Simulation summary

IrZr4 (1 1 0) surface (I4/m)
functional: DFT (r2SCAN)
work function: 3.61 eV

Ir3CaB2 (10-11) surface (P6/mmm)
functional: DFT (r2SCAN)
work function: 4.10 eV

Sc2Sb (0 0 1) surface (P4/nmm)
functional: DFT (r2SCAN)
work function: 2.90 eV

Al3NiZr2 (11-23) surface (R-3m), no spin
functional: DFT (PBEsol)
work function: 4.04 eV

Al2Sr3Ge2 (0 0 1) surface (Immm)
functional: DFT (r2SCAN)
work function: 1.82 eV

PtCo4 (1 0 1) surface (I4/m)
functional: DFT (r2SCAN)
work function: 4.31 eV

Y5Au2 (C2/c), (001) surface
functional: DFT (r2SCAN)
work function: 3.26 eV

Ga2TaHf3 (1 0 0) surface (Fmm2)
functional: DFT (r2SCAN)
work function: 4.60 eV

SnIn2CaN4 (1 0 0) surface (I-42m)
functional: DFT (r2SCAN)
work function: 3.69 eV

AgTe5 (1 0 0) surface (Cmcm)
functional: r2SCAN+rVV10
work function: 4.97 eV

Au2CuLa2 (3 1 -3) surface (C2/m)
functional: DFT (r2SCAN)
work function: 3.00 eV

C15 Pt2Ca (1 0 0) surface (Fd-3m)
functional: DFT (r2SCAN)
work function: 3.49 eV

Tm2NiSn6 (Cmmm), (041) surface, no spin
functional: r2SCAN+rVV10
work function: 4.08 eV

BiPd6Fe (1 1 1) surface (P4/mmm)
functional: DFT (r2SCAN)
work function: 4.49 eV

Ni3Si (Pm-3m), (221) surface, no spin
functional: DFT (r2SCAN)
work function: 4.72 eV

CoV8 (5-4-13) surface (R-3)
functional: DFT (r2SCAN)
work function: 4.00 eV